Calculations on Zr3Ru3Ir3Al2In (Imm2) with optB86b-vdW (remark: doubtful: it includes the strain energy of another functional's geometry) yield an energy of mixing from ZrRuIrAl and ZrRuIrIn in the F-43m structure of 3.593 meV/atom.